crystal, symmetry, system, theory, result
YIr3Cu2, P6/mmm, -, DFT-r2SCAN, real part of the dielectric constant at a wavelength of 633 nm -13; imaginary part of the dielectric constant at a wavelength of 633 nm 27
RbGeAt3, P21/m, -, r2SCAN+rVV10, electron occupation of the 4p subshell per rubidium atom 6.0; occupied Rb 4p band center relative to the valence band maximum -10.86 eV; electron occupation of the 4s subshell per germanium atom 1.9; occupied Ge 4s band center relative to the valence band maximum -6.98 eV; electron occupation of the 4p subshell per germanium atom 2.0; occupied Ge 4p band center relative to the valence band maximum -2.77 eV
Fe2VSe4, C2/m, -, DFT-r2SCAN, "plasma energy 0.73 eV; √⟨v_F²⟩ 1.36 ×10⁵ m/s; bulk resistivity × electron mean free path 143 ×10⁻¹⁶ Ω m²; ħω_p,min 0.35 eV; plasma frequency along the direction where it is highest 0.98 eV; resistivity scaling figure of merit ρλ for the best axis 96.4 ×10⁻¹⁶ Ω m²"
HoZnSn2, P4/nmm, -, DFT-r2SCAN, CIELAB lightness L* 80; a* coordinate in CIELAB color space -1; b* -3; CIELAB chroma C* 3
LaNi3B, Imma, -, DFT-r2SCAN, CIELAB lightness L* 81; a* coordinate in CIELAB color space 0.00; b* 8; CIELAB chroma C* 8
Y2Ir12Si7, P-3, 193Ir Mössbauer spectrum, DFT-r2SCAN, mean IS (vs. metallic Ir) -0.36 mm/s
Y6GeAs2Te3, C2/m, -, r2SCAN+rVV10, principal EFG component Vzz at the Ge site 0.86 ×10²¹ V/m²; EFG asymmetry parameter η at the Ge site 0.49; size of the Ge NMR quadrupolar coupling CQ 4.05 MHz; frequency of the uppermost Ge NQR line 0.662 MHz; principal EFG component Vzz at the As site 0.81 ×10²¹ V/m²; EFG asymmetry parameter η at the As site 0.46
Mg9Si5, R-3, -, DFT-HSE06, calculated bandgap 0.42 eV
MnRu, Pm-3m, -, DFT-r2SCAN, magnetic moment 1.57 μB per atom
TlPuO(AsO4), C2/c, -, DFT-r2SCAN, shortest As–O bond length 1.69 Å; shortest Pu–O bond length 2.09 Å; shortest Tl–O bond length 2.65 Å
BaSi2B2O8, Pnma, -, DFT-r2SCAN, electron occupation of the 5p subshell per barium atom 5.9; occupied Ba 5p band center relative to the valence band maximum -10.03 eV; electron occupation of the 3p subshell per silicon atom 0.9; occupied Si 3p band center relative to the valence band maximum -4.82 eV; electron occupation of the 2p subshell per boron atom 1.1; occupied B 2p band center relative to the valence band maximum -5.55 eV
wurtzite lanthanum nitride, -, -, DFT-r2SCAN, Bader volume averaged over La sites 23.1 Å3; Bader volume averaged over N sites 20.7 Å3
K3ZnCl5, I4/mcm, -, DFT-HSE06, calculated minimum direct band gap 5.85 eV; calculated electronic band gap Eg with SOC included 5.69 eV
Ba3FeGe5O14, C2, -, r2SCAN+U, Curie–Weiss θ -1.2 K
BaCu2Ga3, Cmcm, -, DFT-r2SCAN, G 48.2 GPa; E-modulus 119 GPa; Poisson's ratio 0.24; volumetric mass density 7.03 g/cc; bulk modulus 75.0 GPa; universal anisotropy index A^U 0.08
Ag2Zn2Cl7, C2/m, -, r2SCAN+rVV10, conduction-band effective mass 2.20 m_0
ScTiCu4ZnAl, P4/mmm, -, DFT-r2SCAN, interband ε2 at 0.5 eV 41; interband ε2 at 0.75 eV 32; interband ε2 at 1 eV 36; interband ε2 at 1.25 eV 32; interband ε2 at 1.5 eV 19; interband ε2 at 2 eV 11
C24H26N4O6S2, P-1, -, DFT-HSE06, calculated bandgap 2.62 eV
ScNbZn4, F-43m, -, DFT-r2SCAN, magnetisation μ0M 0.33 T; electron spin polarisation at εF 9 %
IrPd3In4, P4/mmm, 193Ir Mössbauer spectroscopy, DFT-r2SCAN, Ir isomer shift relative to Ir metal -1.39 mm/s
Pd5ZnAl2, I4/mmm, -, DFT-r2SCAN, R at λ = 450 nm 52 %; R at λ = 550 nm 60 %; R at λ = 633 nm 64 %; R at λ = 650 nm 64 %
W3Mo5, Im-3m, -, DFT-r2SCAN, CIELAB lightness L* 80; a* coordinate in CIELAB color space 0.00; b* -1; CIELAB chroma C* 1
LuAu3, Pmmn, -, DFT-HSE06, calculated bandgap 0.00 eV
Ni5CuGa3, P63/mcm, -, DFT-r2SCAN, principal EFG component Vzz at the Cu site -1.78 ×10²¹ V/m²; EFG asymmetry parameter η at the Cu site 0.00; size of the Cu NMR quadrupolar coupling CQ 9.48 MHz; frequency of the uppermost Cu NQR line 4.74 MHz; principal EFG component Vzz at the Ga site 5.06 ×10²¹ V/m²; EFG asymmetry parameter η at the Ga site 0.46